We ran ωB97M-V//ωB97X-D3(BJ) on gaseous Y(vinyl)Cl2 (name: dichloro(vinyl)yttrium) (remark: not checked against measurements) and found that its ionisation energy (vertical) is 9.99 eV, its adiabatic ionization energy (rearranged cation) is 8.74 eV, its EA_vert is 0.72 eV, its adiabatic electron affinity (EA_a) is 0.99 eV and its VDE (anion) is 1.20 eV.

When Si_Ga-V_Ga in β-Ga2O3 (charge -2, on the Ga site with 4 O at 1.84 to 1.87 Å, atom: Si with 6 O at 1.75 to 1.85 Å, part of the defect) is calculated with r2SCAN ΔSCF (remark: such values missed their lab check; the frozen core may make Si's shifts 10 to 20% too large), the Si 2p core-level binding energy shift relative to substitutional Si on the Ga site in charge state +1 is -1.23 eV, the initial-state contribution to the Si 2p core-level shift relative to substitutional Si on the Ga site in charge state +1 is -0.98 eV and the final-state relaxation contribution to the Si 2p BE shift (reference: Si on the Ga sublattice at charge +1) is -0.25 eV.